Simulation summary

Crystal & Symmetry & Functional & Density [g/cm³] & Mean distance to the nearest neighbour [Å] & Lattice constant a [Å] & Lattice constant c [Å] & Mean distance from F to its nearest neighbour [Å] & Mean distance from Cl to its nearest neighbour [Å] \\
\hline
Br$_2$ClCs$_2$F$_3$ & No. 156 & HSE06 & 2.986 & 2.280 & 5.021 & 13.20 & 1.980 & 2.317 \\